Simulation summary

* isolated neutral La–W diatomic system, lowest electronic state found, relative to the separate atoms: scalar-relativistic CCSD(T) (remark: not checked against measurements; less sure, as one determinant describes the pair poorly) interaction energy at a separation of 0.9 Å 498.2 eV, interaction energy at a separation of 1 Å 311.7 eV
* isolated neutral Co–Tc diatomic system, lowest electronic state found, relative to the separate atoms: scalar-relativistic PBE0 (remark: not checked against measurements) interaction energy at a separation of 0.25 Å 11720.7 eV, interaction energy at a separation of 0.3 Å 7522.0 eV, interaction energy at a separation of 0.35 Å 5042.5 eV, interaction energy at a separation of 0.4 Å 3506.5 eV, interaction energy at a separation of 0.45 Å 2496.8 eV, interaction energy at a separation of 0.5 Å 1827.0 eV
* isolated neutral Na–Co diatomic system, lowest electronic state found, relative to the separate atoms: scalar-relativistic CCSD(T) (remark: not checked against measurements) interaction energy at a separation of 1.8 Å 1.191 eV, interaction energy at a separation of 2 Å 0.096 eV, interaction energy at a separation of 2.2 Å -0.473 eV
* isolated neutral Ti–Re diatomic system, lowest electronic state found, relative to the separate atoms: scalar-relativistic Hartree-Fock (remark: not checked against measurements; lacks spin-orbit coupling, which matters here) interaction energy at a separation of 1.6 Å 9.362 eV, interaction energy at a separation of 1.8 Å 5.014 eV, interaction energy at a separation of 2 Å 3.006 eV
* isolated neutral Ni–Nb diatomic system, lowest electronic state found, relative to the separate atoms: scalar-relativistic r2SCAN (remark: not checked against measurements) interaction energy at a separation of 0.6 Å 1004.4 eV, interaction energy at a separation of 0.7 Å 539.3 eV, interaction energy at a separation of 0.8 Å 301.1 eV, interaction energy at a separation of 0.9 Å 175.2 eV, interaction energy at a separation of 1 Å 104.6 eV, interaction energy at a separation of 1.1 Å 62.53 eV
* an isolated pair of neutral K and Mn atoms, lowest electronic state found, relative to the separate atoms: scalar-relativistic r2SCAN (remark: not checked against measurements) interaction energy at a separation of 0.2 Å 9060.1 eV, interaction energy at a separation of 0.25 Å 5669.8 eV, interaction energy at a separation of 0.3 Å 3702.7 eV, interaction energy at a separation of 0.35 Å 2490.9 eV, interaction energy at a separation of 0.4 Å 1730.6 eV, interaction energy at a separation of 0.45 Å 1246.0 eV
* isolated neutral Ne–Ti diatomic system, lowest electronic state found, relative to the separate atoms: scalar-relativistic r2SCAN (remark: not checked against measurements; r2SCAN's free Ti atom has a configuration that isn't the lowest in CCSD(T)) interaction energy at a separation of 2.2 Å 0.280 eV, interaction energy at a separation of 2.4 Å 0.136 eV, interaction energy at a separation of 2.6 Å 0.068 eV, interaction energy at a separation of 2.8 Å 0.033 eV
* isolated neutral O–Pd diatomic system, lowest electronic state found, relative to the separate atoms: scalar-relativistic r2SCAN (remark: not checked against measurements) interaction energy at a separation of 0.2 Å 6996.0 eV, interaction energy at a separation of 0.25 Å 4349.0 eV, interaction energy at a separation of 0.3 Å 2832.2 eV, interaction energy at a separation of 0.35 Å 1931.4 eV, interaction energy at a separation of 0.4 Å 1372.7 eV, interaction energy at a separation of 0.45 Å 1004.0 eV
* isolated neutral Li–Re diatomic system, lowest electronic state found, relative to the separate atoms: scalar-relativistic Hartree-Fock (remark: not checked against measurements) interaction energy at a separation of 0.125 Å 9390.0 eV, interaction energy at a separation of 0.15 Å 6688.3 eV, interaction energy at a separation of 0.2 Å 3692.2 eV, interaction energy at a separation of 0.25 Å 2241.7 eV, interaction energy at a separation of 0.3 Å 1465.9 eV, interaction energy at a separation of 0.35 Å 1004.8 eV
* isolated neutral Be–K diatomic system, lowest electronic state found, relative to the separate atoms: scalar-relativistic LDA (remark: not checked against measurements) interaction energy at a separation of 0.7 Å 100.3 eV, interaction energy at a separation of 0.8 Å 66.85 eV, interaction energy at a separation of 0.9 Å 44.07 eV, interaction energy at a separation of 1 Å 29.09 eV, interaction energy at a separation of 1.1 Å 19.52 eV, interaction energy at a separation of 1.2 Å 13.48 eV
* isolated neutral Ag–Sb diatomic system, lowest electronic state found, relative to the separate atoms: scalar-relativistic CCSD(T) (remark: not checked against measurements) interaction energy at a separation of 0.7 Å 1111.2 eV, interaction energy at a separation of 0.8 Å 670.4 eV, interaction energy at a separation of 0.9 Å 422.6 eV, interaction energy at a separation of 1 Å 273.8 eV, interaction energy at a separation of 1.1 Å 178.3 eV, interaction energy at a separation of 1.2 Å 114.5 eV
* free pair of neutral zirconium atoms, lowest electronic state found, relative to the separate atoms: scalar-relativistic PBE0 (remark: not checked against measurements) interaction energy at a separation of 0.3 Å 9819.8 eV, interaction energy at a separation of 0.4 Å 4665.8 eV, interaction energy at a separation of 0.45 Å 3342.1 eV, interaction energy at a separation of 0.5 Å 2383.9 eV, interaction energy at a separation of 0.6 Å 1311.6 eV, interaction energy at a separation of 0.7 Å 786.5 eV